bare Rh(111) slab, surface Rh atom (bonded to 9 Rh, and to Cl and Si of the adsorbate; 0.1 Å above the adsorbate-free surface's top heavy atom) beside reacted SiHCl3 (split into Cl2Si (on Rh), H (on Rh) and Cl (on Rh)), coverage 1.01 per nm² / r2SCAN ΔSCF on r2SCAN+rVV10 geometries (remark: its lab check passed, but had no case like this; other products may be lower) / Rh 3d5/2 BE (vs. EF, one-point calibration to experiment) 306.96 eV / Rh 3d5/2 core-level shift with respect to the substrate line -0.26 eV / initial-state contribution to the Rh 3d5/2 core-level shift relative to the substrate peak -0.34 eV / final-state component of the Rh 3d5/2 CLS (referenced to the substrate line) 0.08 eV